Relaxed structures from a DFT study of Zn on Hf's site near the interface of amorphous HfO2 on amorphous In3GaZn2O8

They can include metastable forms and reference structures, such as a clean host or a free molecule. Learned potentials proposed many of the starting structures, and made any amorphous part.

A periodic cell (Ga10Hf39In30O160Zn21, charge -2), relaxed in HSE06:
260
Lattice="11 0 0 0 11 0 0 0 26.6804" pbc="T T T"
In 1.691 9.285 0.209
O 4.359 5.749 0.298
O 4.985 0.105 0.567
O 3.445 8.305 0.681
Ga 0.846 4.104 0.761
In 9.643 1.839 0.922
O 10.533 5.43 0.929
Zn 5.031 1.968 1.102
O 0.422 7.822 1.116
Zn 6.925 7.468 1.448
O 7.436 9.672 1.444
O 7.025 5.377 1.468
O 8.88 7.395 1.581
In 9.6 9.449 1.761
In 1.907 0.97 1.915
O 0.609 2.619 1.934
In 4.835 9.537 1.913
O 0.69 10.252 1.879
O 1.952 5.091 1.98
In 3.664 6.548 2.049
Zn 7.188 0.465 2.143
In 8.91 5.301 2.332
O 3.549 2.19 2.447
Ga 0.734 6.487 2.39
O 9.219 0.455 2.479
O 6.431 2.333 2.507
Zn 5.954 4.181 2.473
O 9.171 3.242 2.777
O 5.354 7.661 2.763
O 3.102 10.437 2.915
Zn 3.018 3.861 3.271
O 2.129 7.382 3.253
O 4.601 5.073 3.453
O 5.775 10.742 3.505
O 10.503 6 3.658
In 1.519 9.27 3.659
Zn 4.212 0.861 3.831
Zn 7.763 2.428 3.95
O 10.248 9.129 3.871
In 0.002 3.368 3.996
O 7.905 5.647 4.243
O 0.647 1.299 4.326
In 9.928 0.138 4.509
In 9.222 7.416 4.64
In 5.749 6.604 4.655
O 1.849 4.002 4.769
O 7.263 8.12 4.855
O 8.002 0.696 4.953
In 6.613 9.967 5.274
O 3.462 1.316 5.503
O 9.814 3.69 5.646
O 7.073 3.105 5.681
O 3.817 6.915 5.679
O 1.821 9.311 5.722
Ga 8.099 4.664 5.843
In 2.607 5.263 6.223
In 1.519 1.095 6.253
O 6.317 5.532 6.346
O 4.721 9.716 6.291
O 10.626 0.017 6.532
O 9.89 7.904 6.537
Ga 3.326 8.484 6.494
Ga 4.253 0.406 6.909
Zn 5.519 3.601 6.872
In 7.618 1.421 6.952
Zn 0.297 9.159 6.964
O 7.405 10.355 7.184
O 5.56 1.574 7.404
O 3.847 4.264 7.496
O 8.808 5.291 7.46
O 1.026 5.492 7.488
In 10.579 3.953 7.665
O 2.732 0.262 7.906
O 0.85 2.224 7.923
Ga 9.15 7.026 7.931
O 9.08 2.291 8.066
Zn 6.368 6.045 8.172
O 2.808 8.102 8.226
In 10.306 0.56 8.579
O 7.543 7.545 8.732
O 6.343 4.066 8.808
O 0.479 9.742 8.857
Zn 1.485 6.704 8.978
In 7.037 9.652 9.075
O 10.415 6.999 9.274
Zn 5.427 1.297 9.429
Zn 2.124 1.904 9.373
In 4.314 4.439 9.55
In 2.628 9.76 9.528
O 5.021 10.364 9.564
O 7.3 1.224 9.719
In 8.036 3.339 9.738
O 9.042 10.026 9.73
O 10.048 4.206 9.785
O 5.28 6.399 9.831
O 3.984 2.429 9.884
O 2.664 5.626 10.241
Ga 10.51 8.782 10.257
O 10.43 1.171 10.535
O 2.313 0.414 10.744
O 1.33 8.01 10.703
Ga 9.812 5.88 10.761
In 7.018 7.045 10.994
O 8.019 5.254 11.141
In 3.784 7.139 11.147
O 1.647 2.926 11.181
O 6.672 9.067 11.151
In 8.521 0.561 11.263
O 9.18 7.644 11.313
O 3.591 9.112 11.518
In 10.615 2.995 11.618
Ga 5.179 10.105 11.551
O 8.518 2.688 11.747
Zn 0.772 0.368 11.887
In 3.572 1.881 11.936
O 4.051 4.039 12.081
In 2.039 4.738 12.107
O 10.887 5.208 12.145
O 10.815 9.662 12.081
O 5.427 0.858 12.203
O 5.426 6.716 12.538
In 1.333 8.291 12.782
Zn 8.045 4.198 12.879
O 2.629 6.558 13.13
In 9.138 8.776 13.084
O 8.101 10.703 13.063
O 10.804 1.477 13.189
Ga 4.997 5.054 13.252
O 2.59 0.983 13.562
O 5.24 9.833 13.644
O 6.39 4.01 13.74
O 10.707 7.457 13.834
O 1.209 3.88 13.935
O 7.741 7.679 14.035
Zn 5.882 8.019 13.999
Hf 6.402 0.356 14.293
Zn 3.404 10.348 14.338
O 9.2 4.566 14.376
Hf 10.975 5.541 14.353
O 2.266 8.729 14.623
Zn 9.771 0.696 14.759
Hf 1.176 1.974 14.752
O 4.337 5.25 14.977
O 5.2 1.865 15.059
Hf 3.17 6.952 15.312
O 8.124 0.231 15.524
O 0.506 10.98 15.473
Zn 8.286 6.709 15.561
O 10.393 2.42 15.687
Hf 5.848 3.804 15.739
O 4.9 7.95 15.662
O 1.484 5.904 15.768
O 10.008 5.914 16.22
O 3.14 10.707 16.249
O 5.809 10.708 16.162
O 2.398 2.384 16.308
O 7.518 2.692 16.309
O 7.004 5.351 16.31
Hf 9.194 3.864 16.409
Hf 1.409 9.703 16.734
Hf 4.363 1.191 16.869
O 7.681 7.886 17.03
O 2.498 7.767 17.238
O 4.762 3.307 17.318
O 10.801 8.254 17.348
Hf 5.869 8.926 17.255
Hf 7.819 0.832 17.447
O 0.052 4.054 17.625
Hf 0.611 6.36 17.601
Hf 1.868 3.177 18.047
O 9.6 10.664 18.064
O 8.578 4.637 18.19
O 5.984 1.26 18.277
Hf 6.96 5.963 18.312
O 5.24 7.315 18.322
Hf 9.041 8.728 18.4
O 7.266 9.968 18.433
O 9.071 2.069 18.509
O 1.784 10.306 18.544
O 4.583 9.791 18.617
O 3.354 1.83 18.681
O 2.149 5.121 18.663
O 0.803 1.945 19.219
Hf 3.46 8.147 19.151
O 5.895 4.782 19.34
O 10.691 5.908 19.446
O 8.117 7.147 19.446
Hf 5.27 2.901 19.477
Hf 9.972 3.782 19.472
Hf 9.976 0.622 19.813
O 1.517 7.708 19.757
Zn 5.866 10.722 20.013
Hf 2.545 0.545 20.065
O 10.036 8.589 20.181
O 6.89 2.57 20.563
Hf 1.604 5.802 20.6
O 3.708 6.665 20.559
O 4.564 1.108 20.732
O 8.73 4.734 20.727
O 3.072 9.61 20.813
O 0.621 4.04 20.941
O 8.509 10.81 20.895
O 0.596 10.982 20.929
O 9.77 2.277 21.009
Hf 9.339 6.63 21.026
O 4.222 3.711 21.094
Hf 0.73 8.96 21.291
O 2.308 1.841 21.719
O 5.995 9.677 21.749
O 0.208 6.895 21.945
Hf 7.637 3.58 22.02
Hf 0.451 2.359 22.145
Hf 4.46 5.519 22.102
O 8.017 7.697 22.095
O 6.454 5.23 22.383
O 2.371 5.662 22.481
Hf 7.959 9.675 22.452
Hf 4.201 2.183 22.592
Hf 4.125 9.241 22.624
O 10.175 9.357 22.804
O 2.061 8.561 22.859
O 8.884 5.407 23.106
O 4.099 0.15 23.185
O 4.867 7.375 23.236
O 6.241 2.399 23.255
O 8.884 2.732 23.473
O 4.123 4.106 23.576
O 0.549 0.771 23.697
O 0.478 3.389 23.846
Hf 7.309 6.636 23.77
Hf 1.413 6.869 23.778
O 8.519 10.979 24.15
O 7.3 8.657 24.301
O 3.222 1.966 24.601
Hf 10.421 10.283 24.57
Hf 7.501 1.799 24.74
Hf 9.669 4.335 24.651
O 3.87 9.252 24.822
O 6.111 0.246 24.975
O 5.837 5.865 25.013
O 0.005 5.967 24.951
O 2.868 6.293 25.019
O 0.581 8.565 25.218
Hf 4.115 0.209 25.268
Hf 1.151 1.932 25.268
Hf 3.843 4.309 25.527
O 8.492 6.232 25.492
Hf 4.528 7.394 25.541
O 8.066 3.543 25.682
Hf 7.288 9.882 26.008
O 10.815 0.601 26.159
O 10.625 3.153 26.226
O 9.3 9.196 26.187
O 5.3 3.187 26.34
O 2.172 3.535 26.309
Zn 6.729 4.75 26.347
Hf 10.075 7.182 26.334
O 2.35 0.343 26.485
O 6.008 8.349 26.603
O 7.935 0.955 26.669

A periodic cell (Ga20Hf79In60O320Zn41), relaxed in HSE06:
520
Lattice="11 11 0 -11 11 0 0 0 26.6804" pbc="T T T"
In 1.701 20.246 0.227
O 4.332 5.765 0.327
In 1.714 9.241 0.281
O 4.329 16.764 0.31
O -5.989 11.042 0.539
O 5.064 11.034 0.534
O -7.542 8.284 0.709
O 3.472 8.28 0.713
Ga 0.833 4.065 0.751
Ga 0.83 15.079 0.769
In -1.359 1.809 0.944
O -0.487 5.386 0.915
O -0.49 16.396 0.924
In -1.365 12.817 0.957
O 0.407 7.781 1.128
Zn -5.945 12.898 1.112
Zn 5.077 12.894 1.12
O 0.408 18.78 1.097
O -3.973 5.31 1.425
Zn -4.102 7.402 1.417
Zn 6.899 7.384 1.441
O -3.978 16.303 1.447
O -3.574 9.653 1.466
O 7.428 9.684 1.491
O -2.145 7.349 1.563
O -2.148 18.356 1.557
In -1.395 9.392 1.794
In -1.389 20.402 1.782
O 0.597 2.577 1.906
In -6.165 9.518 1.948
O 0.693 10.215 1.903
In -9.095 11.938 1.922
In 1.898 11.943 1.947
O 0.6 13.588 1.923
O 0.694 21.211 1.878
O 1.938 5.056 1.97
In 4.853 9.515 1.953
O 1.936 16.064 1.983
In 3.658 6.518 2.106
In 3.653 17.523 2.088
In -2.105 5.273 2.348
Zn -3.795 11.409 2.274
Zn 7.216 11.415 2.348
Ga 0.732 6.451 2.405
O -7.446 13.156 2.44
O 3.561 13.151 2.44
In -2.102 16.273 2.353
Ga 0.728 17.466 2.397
O -1.774 11.407 2.485
O 9.236 11.417 2.482
O -4.556 13.287 2.511
O 6.448 13.291 2.526
Zn -5.057 15.133 2.487
Zn 5.942 15.14 2.453
O -5.634 7.627 2.748
O -1.825 3.214 2.771
O 5.37 7.625 2.766
O -1.828 14.21 2.773
O -7.898 10.413 2.923
O 3.108 10.402 2.918
Zn 3.016 3.817 3.281
O 2.116 7.355 3.266
Zn 3.025 14.82 3.28
O 2.113 18.366 3.255
O 4.601 16.042 3.442
O 4.596 5.04 3.459
O -5.239 10.706 3.538
O 5.754 10.7 3.559
O -0.514 5.976 3.657
In 1.521 9.246 3.695
O -0.514 16.991 3.655
In 1.516 20.255 3.683
Zn -6.798 11.841 3.848
O -0.755 9.096 3.884
Zn 4.198 11.839 3.853
O -0.757 20.105 3.876
In -0.004 3.35 4.004
Zn -3.231 13.43 3.969
Zn 7.776 13.459 3.982
In 0.003 14.345 4.005
O -3.115 5.628 4.238
O -3.111 16.633 4.241
O 0.645 1.285 4.315
O 0.651 12.274 4.311
In -1.073 11.113 4.524
In 9.927 11.121 4.526
In -5.254 6.588 4.658
In 5.748 6.588 4.672
In -1.785 7.389 4.668
In -1.781 18.397 4.669
O 1.838 3.995 4.764
O 1.847 14.983 4.767
O -3.742 8.103 4.861
O 7.261 8.103 4.874
O -3.004 11.678 4.947
O 7.992 11.683 4.943
In -4.389 9.942 5.317
In 6.61 9.939 5.333
O -7.546 12.317 5.506
O 3.452 12.308 5.511
O -1.209 3.679 5.639
O -1.2 14.679 5.639
O 3.812 6.908 5.681
O -9.179 9.303 5.734
O 1.822 9.292 5.744
O -3.938 14.098 5.68
O 7.056 14.103 5.691
O 3.809 17.91 5.67
Ga -2.921 4.663 5.857
Ga -2.913 15.656 5.851
In 2.589 5.259 6.226
In 2.59 16.261 6.222
O -6.283 9.711 6.314
O 4.718 9.707 6.331
In -9.489 12.105 6.256
In 1.51 12.107 6.258
O -4.693 5.528 6.351
O -4.689 16.516 6.354
Ga -7.674 8.474 6.507
Ga 3.328 8.468 6.52
O -0.371 11.016 6.532
O 10.627 11.018 6.532
O -1.121 7.91 6.55
O -1.113 18.913 6.55
Ga -6.758 11.406 6.913
Ga 4.24 11.404 6.923
Zn -5.497 14.597 6.875
Zn 5.499 14.601 6.884
Zn 0.294 9.155 6.98
In -3.389 12.425 6.953
In 7.606 12.429 6.958
Zn 0.3 20.161 6.979
O -3.587 10.361 7.203
O 7.417 10.366 7.209
O -5.448 12.574 7.399
O 5.548 12.575 7.404
O 3.829 4.261 7.496
O -2.196 5.3 7.456
O 1.011 5.498 7.492
O 3.826 15.268 7.5
O -2.192 16.301 7.451
O 1.009 16.503 7.484
In -0.437 3.96 7.664
In -0.433 14.961 7.663
O 0.837 2.236 7.919
Ga -1.865 7.032 7.943
O -8.279 11.276 7.912
O 2.716 11.276 7.916
O 0.838 13.238 7.921
Ga -1.856 18.032 7.941
O -1.934 2.306 8.069
O -1.932 13.303 8.067
Zn -4.652 6.06 8.172
Zn -4.632 17.047 8.174
O 2.798 19.109 8.239
O 2.803 8.101 8.251
In -0.709 11.567 8.57
In 10.288 11.571 8.569
O 7.534 7.548 8.738
O -3.473 7.551 8.741
O -4.669 15.078 8.808
O 6.325 15.088 8.811
O 0.466 9.752 8.866
O 0.463 20.759 8.865
Zn 1.464 6.71 8.986
Zn 1.466 17.715 8.977
In -3.976 9.659 9.09
In 7.019 9.652 9.09
O -0.604 7.01 9.287
O -0.596 18.014 9.29
Zn -5.583 12.316 9.415
Zn 5.412 12.32 9.424
Zn -8.878 12.924 9.359
Zn 2.125 12.921 9.36
In 4.302 4.46 9.542
In -8.395 9.777 9.529
In 2.604 9.775 9.529
In 4.297 15.465 9.549
O -5.989 10.385 9.578
O 5.003 10.389 9.577
In -2.988 3.36 9.748
O -1.971 10.036 9.738
O 9.023 10.038 9.736
O -3.714 12.248 9.725
O 7.281 12.259 9.724
In -2.984 14.351 9.746
O -0.974 4.228 9.791
O -5.743 6.422 9.832
O 5.27 6.408 9.834
O -0.972 15.229 9.787
O -7.02 13.451 9.885
O 3.975 13.455 9.892
O 2.65 16.651 10.249
O 2.661 5.65 10.254
Ga -0.507 8.789 10.262
Ga -0.507 19.797 10.259
O -0.587 1.194 10.52
O -0.584 12.192 10.518
O 1.302 8.016 10.715
O -8.692 11.441 10.74
O 2.308 11.439 10.742
O 1.32 19.035 10.709
Ga -1.207 5.898 10.778
Ga -1.205 16.898 10.777
In 7.003 7.046 10.991
In -4.004 7.052 10.987
In 3.785 7.167 11.138
O 6.625 9.058 11.149
In 3.763 18.178 11.137
O 1.644 2.957 11.183
O -2.999 5.266 11.165
O -4.352 9.074 11.165
In 8.509 11.582 11.248
O 1.643 13.957 11.192
O -2.994 16.261 11.166
O -1.844 7.657 11.328
In -2.487 11.577 11.252
O -1.844 18.657 11.326
O -7.433 9.145 11.54
O 3.551 9.131 11.529
Ga -5.84 10.125 11.545
Ga 5.146 10.117 11.543
In -0.396 3.025 11.578
In -0.396 14.025 11.571
O -2.494 2.704 11.768
Zn -10.252 11.383 11.845
Zn 0.75 11.379 11.846
O -2.49 13.701 11.763
In -7.437 12.91 11.92
In 3.55 12.914 11.929
O 4.047 4.059 12.109
In 2.035 4.772 12.107
O -0.202 9.683 12.089
O 4.039 15.066 12.113
In 2.026 15.78 12.109
O -0.207 20.686 12.082
O -0.123 5.229 12.162
O -5.575 11.879 12.226
O 5.41 11.879 12.217
O -0.13 16.229 12.164
O -5.6 6.757 12.543
O 5.412 6.74 12.557
In 1.32 8.318 12.783
In 1.317 19.326 12.784
Zn -2.965 4.207 12.907
Zn -2.946 15.205 12.906
O -2.921 10.714 13.046
O 8.043 10.691 13.015
In -1.881 8.794 13.083
O -0.183 12.516 13.15
In -1.887 19.798 13.08
O -0.169 1.524 13.156
O 2.609 6.594 13.173
O 2.592 17.598 13.162
Ga 4.992 5.078 13.269
Ga 4.964 16.106 13.272
O 5.188 9.843 13.64
O -8.372 12.013 13.566
O 2.61 12.001 13.571
O -5.793 9.857 13.671
O -4.598 15.076 13.807
O 6.391 15.136 13.819
O -0.302 7.487 13.854
O -0.307 18.499 13.855
O 1.243 3.937 13.953
Zn -5.13 8.049 13.985
Zn 5.866 8.049 14.007
O 1.228 14.941 13.957
O -3.269 7.754 14.108
O 7.728 7.759 14.114
Hf -4.633 11.41 14.231
Hf 6.348 11.41 14.204
Zn -7.62 10.374 14.338
Zn 3.376 10.36 14.341
O -1.795 4.593 14.406
Hf -0.026 5.577 14.36
O -1.801 15.612 14.415
Hf -0.026 16.592 14.372
Hf 1.203 2.031 14.688
O -8.765 8.776 14.651
O 2.224 8.763 14.667
Zn -1.233 11.741 14.682
Zn 9.792 11.745 14.696
Hf 1.172 13.04 14.678
O 4.335 5.295 15.004
O 4.31 16.324 15.003
O -5.778 12.924 15.112
O 5.224 12.955 15.071
Hf 3.156 6.981 15.318
O -10.496 10.966 15.372
O 0.484 10.969 15.394
O -2.921 11.428 15.426
O 8.069 11.465 15.373
Hf 3.138 18.016 15.353
Zn -2.714 6.736 15.585
Zn -2.705 17.727 15.575
O -0.545 2.447 15.663
O -6.096 7.986 15.686
O 4.886 7.987 15.699
O -0.578 13.444 15.654
O 1.492 5.935 15.813
Hf -5.158 14.884 15.784
Hf 5.817 14.928 15.787
O 1.486 16.943 15.817
O 5.812 10.745 16.137
O -0.993 5.951 16.241
O -5.153 10.757 16.181
O -8.531 13.391 16.239
O 2.451 13.365 16.216
O -7.887 10.73 16.29
O 3.122 10.707 16.299
O -0.988 16.962 16.253
Hf -1.738 3.868 16.426
O -4.061 5.486 16.397
O -3.497 13.801 16.405
O 7.494 13.844 16.358
Hf -1.737 14.886 16.439
O -4.007 16.427 16.388
Hf -9.64 9.75 16.673
Hf 1.361 9.752 16.652
Hf 4.329 12.25 16.791
Hf -6.646 12.2 16.861
O 7.641 7.915 17.09
O -3.334 7.957 17.083
Hf -5.166 8.944 17.21
Hf 5.836 8.965 17.25
O 2.504 7.81 17.292
Hf 7.814 11.937 17.299
O 4.581 14.449 17.321
O 2.498 18.853 17.275
O -0.192 8.281 17.38
Hf -3.171 11.927 17.353
O -6.33 14.408 17.354
O -0.201 19.302 17.379
O 0.163 4.135 17.597
Hf 0.609 6.388 17.629
O 9.54 10.71 17.62
O 0.169 15.123 17.579
Hf 0.646 17.423 17.646
O -1.464 10.691 17.689
Hf 2.052 3.333 17.917
Hf 2.069 14.326 17.905
O -1.734 2.106 18.222
O -2.348 4.679 18.208
O 5.958 12.374 18.19
O -2.333 15.656 18.232
O -5.032 12.281 18.328
O -1.727 13.071 18.282
Hf -1.969 19.856 18.329
Hf -3.91 6.041 18.361
O 5.308 7.35 18.41
O -5.678 7.421 18.45
Hf -1.931 8.829 18.369
O 7.271 10.094 18.419
Hf -3.889 17.024 18.352
O -6.488 9.927 18.527
O -3.747 10.05 18.529
O 1.38 10.62 18.489
O -9.689 10.689 18.47
O 4.502 9.796 18.626
O 2.197 5.226 18.706
O -7.619 12.893 18.683
O 3.385 12.852 18.65
O 2.19 16.209 18.706
O 0.919 2.158 19.122
O 0.921 13.146 19.084
Hf -0.489 0.586 19.199
Hf 3.501 8.054 19.174
Hf -0.413 11.551 19.239
O 5.976 15.816 19.294
Hf -0.945 3.694 19.429
Hf -7.391 8.18 19.382
Hf 5.259 13.989 19.449
Hf -0.891 14.655 19.429
O -4.978 15.808 19.352
O -0.306 5.884 19.513
O -2.634 7.209 19.515
Hf -5.734 14.001 19.453
O -0.299 16.866 19.508
O -2.631 18.203 19.515
Zn 5.87 10.959 19.717
O 1.469 7.739 19.769
O 1.482 18.748 19.755
O -0.931 9.497 20.023
Hf -5.09 10.716 20.044
O -1.013 20.558 19.982
Hf 2.679 11.597 20.101
Hf -8.493 11.685 20.093
O -4.168 13.425 20.538
O 6.877 13.511 20.499
Hf 1.53 5.786 20.64
O 3.663 6.63 20.629
Hf 1.545 16.801 20.627
O -1.166 1.95 20.688
O -2.265 4.526 20.73
O -8.296 9.722 20.744
O -6.479 12.046 20.734
O 4.57 12.121 20.728
O -1.067 12.881 20.731
O -2.235 15.444 20.744
O 3.623 17.607 20.654
O 3.024 9.592 20.778
O -5.936 9.062 20.914
O 0.5 4.004 21.029
O 0.811 11.125 20.995
O -10.359 11.201 20.992
O 0.539 14.989 21.026
Hf -1.681 6.361 21.146
O -6.715 14.701 21.131
O 4.316 14.738 21.136
Hf -1.682 17.306 21.129
Hf 0.765 9.069 21.226
Hf 0.667 20.091 21.194
O 6.755 10.467 21.433
O -3.665 10.636 21.396
O -8.698 12.931 21.72
O 2.364 12.928 21.679
O 0.129 6.982 21.902
O 5.99 9.311 21.907
O 0.101 17.978 21.88
Hf -3.498 3.53 22.007
Hf -3.497 14.481 22.02
Hf 0.317 2.146 22.07
O -2.93 7.619 22.115
Hf 0.418 13.144 22.071
Hf 4.4 5.509 22.191
Hf 4.4 16.524 22.217
O -2.898 18.552 22.156
O -4.58 5.25 22.381
O -4.588 16.197 22.398
O 2.285 5.66 22.52
O 2.268 16.656 22.527
Hf -7.122 9.157 22.592
Hf 4.19 13.18 22.625
Hf 3.962 9.188 22.7
Hf -2.764 9.532 22.672
Hf 8.022 9.46 22.699
Hf -6.846 13.162 22.654
O -0.744 9.413 22.797
O 1.923 19.592 22.824
O -0.895 20.404 22.755
O 1.987 8.59 22.863
O -2.139 5.353 23.079
O -6.799 11.045 23.124
O -2.146 16.296 23.078
O 4.113 11.104 23.158
O -2.097 2.616 23.28
O -6.226 7.401 23.279
O 4.799 7.364 23.266
O -4.816 13.358 23.275
O 6.212 13.381 23.257
O -2.132 13.599 23.317
O 4.045 4.07 23.621
O 4.057 15.081 23.617
O 0.577 0.668 23.697
O 0.649 11.676 23.729
O 0.428 3.245 23.81
Hf -3.716 6.593 23.812
Hf 1.366 6.879 23.825
O 0.424 14.24 23.815
Hf -3.702 17.522 23.824
Hf 1.342 17.871 23.814
O 8.555 10.902 24.197
O -3.693 8.644 24.271
O -2.366 10.907 24.263
O 7.332 8.567 24.354
Hf -1.272 4.213 24.554
O -7.793 12.837 24.556
O 3.238 12.91 24.608
Hf -1.29 15.2 24.579
Hf -0.538 21.238 24.627
Hf -0.462 10.258 24.691
Hf -3.473 12.695 24.689
Hf 7.534 12.711 24.672
O 3.799 9.226 24.846
O -0.05 5.915 24.904
O -7.282 9.216 24.856
O -4.861 11.171 24.949
O 6.129 11.19 24.929
O -0.062 16.908 24.903
O -5.23 5.822 24.998
O 5.774 5.805 25.027
O 2.824 6.316 25.044
O 2.802 17.312 25.038
Hf 1.157 1.886 25.249
O 0.553 19.509 25.216
O 0.607 8.511 25.25
Hf -6.873 11.127 25.265
Hf 4.125 11.175 25.283
Hf 1.178 12.922 25.268
O -2.959 3.515 25.481
O -2.564 6.247 25.484
O -2.962 14.48 25.53
O -2.551 17.164 25.496
Hf 3.841 4.332 25.589
Hf -6.521 7.395 25.579
Hf 4.509 7.385 25.602
Hf 3.847 15.316 25.586
O -0.184 0.56 26.149
Hf -3.685 9.88 26.07
Hf 7.285 9.909 26.11
O -0.405 3.115 26.205
O -1.679 9.15 26.221
O -0.143 11.582 26.193
O -0.399 14.122 26.221
O -1.715 20.16 26.219
O 2.154 3.508 26.268
Zn -4.245 4.691 26.304
O 2.153 14.533 26.293
Zn -4.252 15.658 26.335
Hf -0.957 7.11 26.364
O -5.743 14.178 26.385
O 5.278 14.184 26.398
Hf -0.97 18.115 26.354
O -4.967 8.313 26.549
O -8.643 11.306 26.491
O 2.385 11.297 26.514
O 6.028 8.32 26.602
O -3.049 11.944 26.645
O 7.954 11.962 26.615
